Calculations on F on O's site in amorphous InGaZnO4 (cooled at 3 K/ps) (mean over sites) with DD-PBE0 (remark: a learned potential made the glass; not checked against measurements) yield an O-vacancy filling reaction energy vs. ½F$_2$ (q$_{empty}$ = 0, q$_{filled}$ = +1, E$_F$ at CBM, favorable below zero) of -4.03 eV and an O-vacancy filling reaction energy vs. ½F$_2$ (q$_{empty}$ = +2, q$_{filled}$ = +1, E$_F$ at CBM, favorable below zero) of -5.09 eV. With HSE, we obtain for F on O's site in amorphous In-Ga oxide (In:Ga = 1:5) (at an O site originally bonded to Ga at 1.82 Å, Ga at 1.85 Å, In at 2.13 Å) (remark: a learned potential made the glass; not checked against measurements; one site in one model) an O-vacancy filling reaction energy vs. ½F$_2$ (q$_{empty}$ = 0, q$_{filled}$ = +1, E$_F$ at CBM, favorable below zero) of -3.91 eV and an O-vacancy filling reaction energy vs. ½F$_2$ (q$_{empty}$ = +2, q$_{filled}$ = +1, E$_F$ at CBM, favorable below zero) of -5.79 eV. With HSE, we obtain for N on O's site in amorphous In-Ga-Zn oxide (In:Ga:Zn = 2:1:2) (at an O site originally bonded to Ga at 1.94 Å, Zn at 1.98 Å, Zn at 1.99 Å, In at 2.22 Å) (remark: a learned potential made the glass; not checked against measurements, and a related check on crystals missed; one site in one model) an O-vacancy filling reaction energy vs. ½N$_2$ (q$_{empty}$ = 0, q$_{filled}$ = -1, E$_F$ at CBM, favorable below zero) of -0.19 eV and an O-vacancy filling reaction energy vs. ½N$_2$ (q$_{empty}$ = +2, q$_{filled}$ = -1, E$_F$ at CBM, favorable below zero) of -0.33 eV. Calculations on Cl occupying the oxygen site in amorphous 1:3:2 In-Ga-Zn oxide (host O site with Ga/Zn/Zn/In neighbours originally at 1.79/1.94/2.10/2.41 Å) with HSE (remark: a learned potential made the glass; not checked against measurements; one site in one model) yield an O-vacancy filling reaction energy vs. ½Cl$_2$ (q$_{empty}$ = 0, q$_{filled}$ = +1, E$_F$ at CBM, favorable below zero) of -0.26 eV and an O-vacancy filling reaction energy vs. ½Cl$_2$ (q$_{empty}$ = +2, q$_{filled}$ = +1, E$_F$ at CBM, favorable below zero) of -1.89 eV. Calculations on F on O's site in amorphous In-Ga-Zn oxide (In:Ga:Zn = 2:1:1) (at an O site originally bonded to Ga at 1.87 Å, In at 2.05 Å, In at 2.14 Å) with HISS (remark: a learned potential made the glass; not checked against measurements; one site in one model) yield an O-vacancy filling reaction energy vs. ½F$_2$ (q$_{empty}$ = 0, q$_{filled}$ = +1, E$_F$ at CBM, favorable below zero) of -4.00 eV and an O-vacancy filling reaction energy vs. ½F$_2$ (q$_{empty}$ = +2, q$_{filled}$ = +1, E$_F$ at CBM, favorable below zero) of -5.78 eV. Calculations on N occupying the oxygen site in amorphous 3:1:1 In-Ga-Zn oxide (O site, originally CN = 4 with r(Zn–O) = 2.00, 2.06 Å and r(In–O) = 2.12, 2.21 Å) with HISS (remark: a learned potential made the glass; not checked against measurements, and a related check on crystals missed; one site in one model) yield an O-vacancy filling reaction energy vs. ½N$_2$ (q$_{empty}$ = 0, q$_{filled}$ = -1, E$_F$ at CBM, favorable below zero) of -0.41 eV and an O-vacancy filling reaction energy vs. ½N$_2$ (q$_{empty}$ = +2, q$_{filled}$ = -1, E$_F$ at CBM, favorable below zero) of -0.59 eV. With r²SCAN, we obtain for N occupying the oxygen site in amorphous 1:2:1 In-Ga-Zn oxide (O site, original bond lengths 1.84 Å (Ga), 1.92 Å (Zn), 2.10 Å (In)) (remark: a learned potential made the glass; not checked against measurements, and a related check on crystals missed; one site in one model; includes a lasting rearrangement of the glass) an O-vacancy filling reaction energy vs. ½N$_2$ (q$_{empty}$ = 0, q$_{filled}$ = -1, E$_F$ at CBM, favorable below zero) of 0.11 eV and an O-vacancy filling reaction energy vs. ½N$_2$ (q$_{empty}$ = +2, q$_{filled}$ = -1, E$_F$ at CBM, favorable below zero) of 0.39 eV. Calculations on F occupying the oxygen site in amorphous 3:2:1 In-Ga-Zn oxide (in place of an O atom that had two Ga neighbors at 1.85 and 1.88 Å and one In neighbor at 2.20 Å) with r²SCAN (remark: a learned potential made the glass; not checked against measurements; one site in one model) yield an O-vacancy filling reaction energy vs. ½F$_2$ (q$_{empty}$ = 0, q$_{filled}$ = +1, E$_F$ at CBM, favorable below zero) of -5.04 eV and an O-vacancy filling reaction energy vs. ½F$_2$ (q$_{empty}$ = +2, q$_{filled}$ = +1, E$_F$ at CBM, favorable below zero) of -3.91 eV. Calculations on the N-for-O substitution in amorphous In-Zn oxide with 1 In to every 3 Zn (O site, originally CN = 4 with r(Zn–O) = 1.99, 2.02 Å and r(In–O) = 2.13, 2.30 Å) with HISS (remark: a learned potential made the glass; not checked against measurements, and a related check on crystals missed; one site in one model) yield an O-vacancy filling reaction energy vs. ½N$_2$ (q$_{empty}$ = 0, q$_{filled}$ = -1, E$_F$ at CBM, favorable below zero) of -0.29 eV and an O-vacancy filling reaction energy vs. ½N$_2$ (q$_{empty}$ = +2, q$_{filled}$ = -1, E$_F$ at CBM, favorable below zero) of -0.54 eV. Calculations on N occupying the oxygen site in amorphous 3:1:2 In-Ga-Zn oxide (where the host O had one 1.80 Å bond to Ga and two bonds to In of 2.07 and 2.24 Å) with HSE06 (relaxed in HSE06) (remark: a learned potential made the glass; not checked against measurements, and a related check on crystals missed; one site in one model) yield an O-vacancy filling reaction energy vs. ½N$_2$ (q$_{empty}$ = 0, q$_{filled}$ = -1, E$_F$ at CBM, favorable below zero) of 0.91 eV and an O-vacancy filling reaction energy vs. ½N$_2$ (q$_{empty}$ = +2, q$_{filled}$ = -1, E$_F$ at CBM, favorable below zero) of 1.17 eV. With HSE, we obtain for the Cl-for-O substitution in amorphous In-Zn oxide with 1 In to every 2 Zn (O site, originally CN = 4 with r(Zn–O) = 1.95, 2.03 Å and r(In–O) = 2.12, 2.51 Å) (remark: a learned potential made the glass; not checked against measurements; one site in one model) an O-vacancy filling reaction energy vs. ½Cl$_2$ (q$_{empty}$ = 0, q$_{filled}$ = +1, E$_F$ at CBM, favorable below zero) of -2.29 eV and an O-vacancy filling reaction energy vs. ½Cl$_2$ (q$_{empty}$ = +2, q$_{filled}$ = +1, E$_F$ at CBM, favorable below zero) of -1.96 eV. With DD-PBE0, we obtain for the N-for-O substitution in amorphous In-Zn oxide with 5 In to every 1 Zn (on a threefold-coordinated O site with In neighbors at 2.04, 2.11 and 2.15 Å in the pristine host) (remark: a learned potential made the glass; not checked against measurements, and a related check on crystals missed; one site in one model) an O-vacancy filling reaction energy vs. ½N$_2$ (q$_{empty}$ = 0, q$_{filled}$ = -1, E$_F$ at CBM, favorable below zero) of 0.96 eV and an O-vacancy filling reaction energy vs. ½N$_2$ (q$_{empty}$ = +2, q$_{filled}$ = -1, E$_F$ at CBM, favorable below zero) of 0.97 eV. Calculations on the N-for-O substitution in amorphous In-Zn oxide with 2 In to every 1 Zn (mean across sites) with HISS (remark: a learned potential made the glass; not checked against measurements, and a related check on crystals missed) yield an O-vacancy filling reaction energy vs. ½N$_2$ (q$_{empty}$ = +2, q$_{filled}$ = -1, E$_F$ at CBM, favorable below zero) of 0.99 eV. Calculations on N on O's site in amorphous Ga2O3 (at an O site originally bonded to Ga at 1.86 Å, Ga at 1.89 Å, Ga at 1.96 Å) with HSE (remark: a learned potential made the glass; not checked against measurements, and a related check on crystals missed; one site in one model) yield an O-vacancy filling reaction energy vs. ½N$_2$ (q$_{empty}$ = 0, q$_{filled}$ = -1, E$_F$ at CBM, favorable below zero) of -1.30 eV and an O-vacancy filling reaction energy vs. ½N$_2$ (q$_{empty}$ = +2, q$_{filled}$ = -1, E$_F$ at CBM, favorable below zero) of -2.51 eV. Calculations on F occupying the oxygen site in amorphous 10:1:1 In-Ga-Zn oxide (where the host O had one 1.87 Å bond to Ga and two bonds to In of 2.19 and 2.31 Å) with r²SCAN (remark: a learned potential made the glass; not checked against measurements; one site in one model) yield an O-vacancy filling reaction energy vs. ½F$_2$ (q$_{empty}$ = 0, q$_{filled}$ = +1, E$_F$ at CBM, favorable below zero) of -5.58 eV and an O-vacancy filling reaction energy vs. ½F$_2$ (q$_{empty}$ = +2, q$_{filled}$ = +1, E$_F$ at CBM, favorable below zero) of -4.54 eV. With r²SCAN, we obtain for F on O's site in amorphous In-Ga-Zn oxide (In:Ga:Zn = 5:1:6) (at an O site originally bonded to Ga at 1.90 Å, Zn at 1.97 Å, In at 2.11 Å, Zn at 2.12 Å) (remark: a learned potential made the glass; not checked against measurements; one site in one model) an O-vacancy filling reaction energy vs. ½F$_2$ (q$_{empty}$ = 0, q$_{filled}$ = +1, E$_F$ at CBM, favorable below zero) of -5.03 eV and an O-vacancy filling reaction energy vs. ½F$_2$ (q$_{empty}$ = +2, q$_{filled}$ = +1, E$_F$ at CBM, favorable below zero) of -4.17 eV. With HSE06 (relaxed in HSE06), we obtain for the F-for-O substitution in amorphous In-Zn oxide with 1 In to every 1 Zn (on the site of a host O formerly bound to In (2.10 Å), In (2.14 Å), In (2.17 Å) and In (2.18 Å)) (remark: a learned potential made the glass; not checked against measurements; one site in one model) an O-vacancy filling reaction energy vs. ½F$_2$ (q$_{empty}$ = 0, q$_{filled}$ = +1, E$_F$ at CBM, favorable below zero) of -4.28 eV and an O-vacancy filling reaction energy vs. ½F$_2$ (q$_{empty}$ = +2, q$_{filled}$ = +1, E$_F$ at CBM, favorable below zero) of -3.75 eV. With HISS, we obtain for the Cl-for-O substitution in amorphous In-Ga oxide with 1 In to every 1 Ga (in place of an O atom that had two Ga neighbors at 1.84 and 1.84 Å and one In neighbor at 2.18 Å) (remark: a learned potential made the glass; not checked against measurements; one site in one model) an O-vacancy filling reaction energy vs. ½Cl$_2$ (q$_{empty}$ = 0, q$_{filled}$ = +1, E$_F$ at CBM, favorable below zero) of -1.87 eV and an O-vacancy filling reaction energy vs. ½Cl$_2$ (q$_{empty}$ = +2, q$_{filled}$ = +1, E$_F$ at CBM, favorable below zero) of -1.94 eV. With DD-PBE0, we obtain for N occupying the oxygen site in amorphous 1:1:4 In-Ga-Zn oxide (O site with Ga–O = 1.84 Å, Zn–O = 1.99, 2.25 Å and In–O = 2.18 Å before defect formation) (remark: a learned potential made the glass; not checked against measurements, and a related check on crystals missed; one site in one model) an O-vacancy filling reaction energy vs. ½N$_2$ (q$_{empty}$ = 0, q$_{filled}$ = -1, E$_F$ at CBM, favorable below zero) of -0.58 eV and an O-vacancy filling reaction energy vs. ½N$_2$ (q$_{empty}$ = +2, q$_{filled}$ = -1, E$_F$ at CBM, favorable below zero) of -1.75 eV. Calculations on F occupying the oxygen site in amorphous 1:4:1 In-Ga-Zn oxide (in place of an O atom that had two Ga neighbors at 1.81 and 1.91 Å and one In neighbor at 2.12 Å) with HSE (remark: a learned potential made the glass; not checked against measurements; one site in one model) yield an O-vacancy filling reaction energy vs. ½F$_2$ (q$_{empty}$ = 0, q$_{filled}$ = +1, E$_F$ at CBM, favorable below zero) of -4.82 eV and an O-vacancy filling reaction energy vs. ½F$_2$ (q$_{empty}$ = +2, q$_{filled}$ = +1, E$_F$ at CBM, favorable below zero) of -4.09 eV. With HISS, we obtain for the chlorine-on-oxygen substitutional defect in In$_2$O$_3$ (amorphous) (on the site of a host O formerly bound to In (2.09 Å), In (2.14 Å), In (2.21 Å) and In (2.27 Å)) (remark: a learned potential made the glass; not checked against measurements; one site in one model; a lower form of another sort isn't counted) an O-vacancy filling reaction energy vs. ½Cl$_2$ (q$_{empty}$ = 0, q$_{filled}$ = +1, E$_F$ at CBM, favorable below zero) of -1.59 eV and an O-vacancy filling reaction energy vs. ½Cl$_2$ (q$_{empty}$ = +2, q$_{filled}$ = +1, E$_F$ at CBM, favorable below zero) of -1.62 eV. Calculations on the F-for-O substitution in amorphous Ga-Zn oxide with 1 Ga to every 5 Zn (on O site, pre-defect bond distances 1.82 Å to Ga and 1.96/2.02/2.38 Å to Zn) with HISS (remark: a learned potential made the glass; not checked against measurements; one site in one model) yield an O-vacancy filling reaction energy vs. ½F$_2$ (q$_{empty}$ = 0, q$_{filled}$ = +1, E$_F$ at CBM, favorable below zero) of -3.78 eV and an O-vacancy filling reaction energy vs. ½F$_2$ (q$_{empty}$ = +2, q$_{filled}$ = +1, E$_F$ at CBM, favorable below zero) of -6.01 eV. Calculations on N on O's site in amorphous In-Ga oxide (In:Ga = 1:2) (at an O site originally bonded to Ga at 1.81 Å, Ga at 1.86 Å, In at 2.06 Å) with r²SCAN (remark: a learned potential made the glass; not checked against measurements, and a related check on crystals missed; one site in one model) yield an O-vacancy filling reaction energy vs. ½N$_2$ (q$_{empty}$ = 0, q$_{filled}$ = -1, E$_F$ at CBM, favorable below zero) of 0.52 eV and an O-vacancy filling reaction energy vs. ½N$_2$ (q$_{empty}$ = +2, q$_{filled}$ = -1, E$_F$ at CBM, favorable below zero) of -0.07 eV. With DD-PBE0, we obtain for the N-for-O substitution in amorphous Ga-Zn oxide with 2 Ga to every 1 Zn (in place of an O atom that had two Ga neighbors at 1.83 and 1.94 Å and one Zn neighbor at 2.09 Å) (remark: a learned potential made the glass; not checked against measurements, and a related check on crystals missed; one site in one model) an O-vacancy filling reaction energy vs. ½N$_2$ (q$_{empty}$ = 0, q$_{filled}$ = -1, E$_F$ at CBM, favorable below zero) of -0.80 eV and an O-vacancy filling reaction energy vs. ½N$_2$ (q$_{empty}$ = +2, q$_{filled}$ = -1, E$_F$ at CBM, favorable below zero) of -3.29 eV. With r²SCAN, we obtain for the N-for-O substitution in amorphous In-Ga oxide with 2 In to every 1 Ga (in place of an O atom that had two Ga neighbors at 1.86 and 1.94 Å and one In neighbor at 2.26 Å) (remark: a learned potential made the glass; not checked against measurements, and a related check on crystals missed; one site in one model) an O-vacancy filling reaction energy vs. ½N$_2$ (q$_{empty}$ = 0, q$_{filled}$ = -1, E$_F$ at CBM, favorable below zero) of -0.34 eV and an O-vacancy filling reaction energy vs. ½N$_2$ (q$_{empty}$ = +2, q$_{filled}$ = -1, E$_F$ at CBM, favorable below zero) of 1.45 eV. With r²SCAN, we obtain for the N-for-O substitution in amorphous Ga-Zn oxide with 1 Ga to every 1 Zn (in place of an O atom that had two Ga neighbors at 1.83 and 1.88 Å and one Zn neighbor at 1.99 Å) (remark: a learned potential made the glass; not checked against measurements, and a related check on crystals missed; one site in one model) an O-vacancy filling reaction energy vs. ½N$_2$ (q$_{empty}$ = 0, q$_{filled}$ = -1, E$_F$ at CBM, favorable below zero) of -0.92 eV and an O-vacancy filling reaction energy vs. ½N$_2$ (q$_{empty}$ = +2, q$_{filled}$ = -1, E$_F$ at CBM, favorable below zero) of -1.77 eV. With DD-PBE0, we obtain for F on O's site in amorphous In-Ga-Zn oxide (In:Ga:Zn = 5:1:3) (at an O site originally bonded to Zn at 1.91 Å, Zn at 1.98 Å, In at 2.29 Å, In at 2.50 Å) (remark: a learned potential made the glass; not checked against measurements; one site in one model; includes a lasting rearrangement of the glass) an O-vacancy filling reaction energy vs. ½F$_2$ (q$_{empty}$ = 0, q$_{filled}$ = +1, E$_F$ at CBM, favorable below zero) of -5.28 eV and an O-vacancy filling reaction energy vs. ½F$_2$ (q$_{empty}$ = +2, q$_{filled}$ = +1, E$_F$ at CBM, favorable below zero) of -4.71 eV.